DFT results

1. Cu2CaAs2 (space group P4/nmm): r²SCAN+SOC density of states within about 0.2 eV of the Fermi energy 0.279 states/eV per atom
2. SnZrCa2S6 (space group P2_1/c): PBEsol minimum optical phonon frequency ω_min at the Γ point (imaginary modes negative) 37.21 cm^-1
3. Zn11Y3 (space group C2/m): MS-B86bl density of states within about 0.4 eV of the Fermi energy 0.450 states/eV per atom
4. PdPtMg3 (space group Cmcm), (110) surface plane, 8.8 Å film: PBEsol vacuum work function 3.70 eV
5. Mg4GaSn (space group P4/mmm): LDA theoretical band-gap energy 0.00 eV
6. Ga3Pt3Mg (space group R-3), (0001) surface plane, 11.5 Å film: r2SCAN mean nearest-neighbour distance 2.512 Å, film thickness (nucleus to nucleus) 10.53 Å, shortest interatomic distance 2.468 Å
7. silver antimonate (space group C2/m), Bi_Sb, 1 in 6: HSE06 cell parameter a 5.441 Å, unit cell dimension b 9.265 Å, c-axis lattice parameter 6.279 Å, ⟨d⟩ from the doped site to its 6 NNs 2.099 Å, volume change per atom 1.465 %
8. NbTaCN (space group P3m1), (11-20) surface plane, 8.9 Å film: rev-vdW-DF2 density of states within about 0.2 eV of the Fermi energy 0.546 states/eV per atom
9. Al3Ca2 (space group Fdd2), (100) surface plane, 12.7 Å film: TASK density of states within about 0.2 eV of the Fermi energy 0.493 states/eV per atom
10. Zr2Hf2C3 (space group P-1), B_C (next to 3 Hf and 3 Zr), 1 in 12: r2SCAN density of states within about 0.4 eV of the Fermi energy 0.312 states/eV per atom
11. FeTa (space group Pm-3m): PBEsol cell parameter a 3.027 Å, theoretical density 14.18 g/cm³, mean nearest-neighbour distance 2.622 Å, shortest interatomic distance 2.622 Å
12. VHf4C5 (space group I4/mmm), (110) surface plane, 9.1 Å film: vdW-DF3-opt2 density of states within about 0.2 eV of the Fermi energy 0.251 states/eV per atom
13. CuHfSiAs (space group P4/nmm), (100) surface plane, 7.2 Å film: AM05 vacuum work function 4.42 eV
14. Ni2ZrHfGe4 (space group P4mm): r2SCAN density of states within about 0.4 eV of the Fermi energy 0.601 states/eV per atom
15. CuRuCa2O6 (space group R3): PBEsol maximum local spin moment 1.103 μB
16. GaFe3Ta2 (space group P6_3/mmc), (10-10) surface plane, 8.3 Å film: HSEsol vacuum work function 4.31 eV
17. La5Mg4Ca (space group P4/mmm), (110) surface plane, 11.1 Å film: HSE06 vacuum work function 3.01 eV
18. Al2CS (space group I-42d), (110) surface, 5.3 Å film: HSE06+BSE lowest direct exciton binding energy 0.867 eV, excitation energy of the lowest-lying bright excitonic state 0.867 eV
19. ordered Hf0.5Zr2.5Ru2 (space group P4/mmm): optB88-vdW density of states within about 0.2 eV of the Fermi energy 0.556 states/eV per atom
20. AgAuMn (space group I4mm), (110) surface plane, 9.4 Å film: HSEsol density of states within about 0.2 eV of the Fermi energy 0.345 states/eV per atom, spin polarisation in the vicinity of the Fermi level -15.21 %, maximum local spin moment 4.601 μB
21. A15 PtMo3 (space group Pm-3n), Si_Pt, 1 in 8: r²SCAN+SOC energy of substitution -0.94 eV
22. Y3Ru2Zn (space group P4/mmm): optB86b-vdW density of states within about 0.2 eV of the Fermi energy 0.646 states/eV per atom
23. CrTiHf4C4 (space group C2/m): HSE06 density of states within about 0.4 eV of the Fermi energy 0.383 states/eV per atom
24. SnInZn2Ba (space group P4/nmm): HSE06 density of states within about 0.2 eV of the Fermi energy 0.287 states/eV per atom